With r2SCAN meta-GGA, we obtain for Ni5Ge in C2/m (+1% biaxial strain in the (100) plane) a density of states within about 0.2 eV of the Fermi level of 0.966 states/eV per atom, a spin polarisation near the Fermi level of -55.27 %, a largest spin moment on one atom of 0.455 μB, an energy relative to the unstrained cell of 2.593 meV/atom and a mean in-plane stress, positive in tension of 3.625 GPa.
Calculations on LaCrCl2F4 in I4/mmm (biaxial ε∥ = -1%, (001) plane) with HSE12s yield a calculated band gap of 4.76 eV.
With optB88-vdW, we obtain for Sc2CdGa2 in P4/mbm a density of states within about 0.2 eV of the Fermi level of 0.662 states/eV per atom.
Calculations on Ca2YSbO6 in Fm-3m with DFT (PBEsol) (remark: doubtful) yield a hole mass (harmonic mean over directions) of 1.305 m_e.
Calculations on Ag2ZnSiS2Te2 in Pm with HSE06 hybrid DFT yield a volume of 25.4 Å³/atom.
Calculations on MgSc2SnO6 in P-3m1 with r²SCAN+D3(BJ) yield a mean electron effective mass of 0.59 m_e.
Calculations on CsCd4N2As in P4/mmm with PET-MAD-S 1.6 (machine-learned potential) (remark: without LO-TO splitting) yield a highest zone-center phonon frequency of 341 cm-1.
With DFT (PBEsol), we obtain for Cu2ZnGeS4 in Aem2 a formation energy of -0.48 eV/atom.
Calculations on Hf2CoIn in P4/mmm with WC yield a density of states within about 0.2 eV of the Fermi level of 1.033 states/eV per atom, a mean Fermi velocity of 2.550 10⁵ m/s, a spin polarisation near the Fermi level of 1.62 % and a largest spin moment on one atom of 0.850 μB.
Calculations on Au2HgSnS2Te2 in Fmm2 with HSE06 hybrid DFT yield a calculated smallest direct gap of 0.227 eV.
With HSE06 hybrid DFT, we obtain for ilmenite-type ZnSiO3 in R-3 (+3.6% strain applied along the [0001] axis) a calculated band gap of 5.46 eV.
With PBEsol+DMFT, we obtain for Co4Pd3 in I4/mmm a largest lasting moment of a d shell in the paramagnet of 1.310 μB, a largest instantaneous moment of a d shell of 1.790 μB and a mass enhancement of the quasiparticles of 3.335.
With WC, we obtain for HfWO5 in Pm (remark: doubtful: it includes the strain energy of another functional's geometry) a formation energy of -2.71 eV/atom.
Calculations on ZrSe2O6 in P-3m1 (ε_biax = +3% in the (0001) plane, all other strains zero) with r²SCAN+D3(BJ) yield a mean distance to the nearest neighbour of 1.747 Å, a shortest distance from O to its first shell of neighbours of 1.703 Å and a longest distance from O to its first shell of neighbours of 1.703 Å.
With r²SCAN+D3(BJ), we obtain for AsS2 in P63/mmc (remark: doubtful: it relaxed to a cell whose proportions differ from the given one's by over 8%) a density of states within about 0.2 eV of the Fermi level of 0.495 states/eV per atom and an energy relative to the P21 structure of 461.1 meV/atom.
With DFT (PBEsol), we obtain for HfZrPt12In2 in I4/mmm (+3% biaxial strain in the (110) plane) a density of states within about 0.4 eV of the Fermi level of 0.495 states/eV per atom, an energy relative to the unstrained cell of 22.56 meV/atom and a mean in-plane stress, positive in tension of 7.114 GPa.
With HSE06 hybrid DFT, we obtain for CaCdNb4O12 in C2/m (ε = -1.5% along [010], all other strain components zero) a calculated smallest direct gap of 4.919 eV, an energy relative to the unstrained cell of 2.885 meV/atom and a uniaxial stress, positive in tension of -4.315 GPa.
With DFT-LDA, we obtain for W4S3Se5 in Pm a calculated smallest direct gap of 1.256 eV.
Calculations on Ba2FePbO6 in Fm-3m (pressure: 9 GPa) with TM (remark: not the ground state) yield a calculated band gap of 0.00 eV.
Calculations on ZnSeO4 in I41/a (+1.5% strain applied along the [100] axis) with rev-vdW-DF2 yield an onset of strong absorption (10 per μm) of 3.481 eV, a reflectance at 589 nm of 14.22 %, a refractive index at 589 nm of 2.211, an extinction coefficient at 589 nm of 0.001, a refractive index at 193 nm of 2.118 and an extinction coefficient at 193 nm of 0.521.
With MACE-MPA-0 (machine-learned potential), we obtain for CdZn7S6Se2 in P3m1 a formation energy of -0.75 eV/atom.
Calculations on CuAu5 in C2/m with PET-OMat-S (machine-learned potential) yield a volume of 17.0 Å³/atom.
With PET-MAD-S 1.6 (machine-learned potential), we obtain for Ti2TaIr in P42/mmc a volume of 16.2 Å³/atom.
Calculations on Zr6SiAs2 in P-62m with HSE06 hybrid DFT (remark: without LO-TO splitting) yield a highest zone-center phonon frequency of 443 cm-1.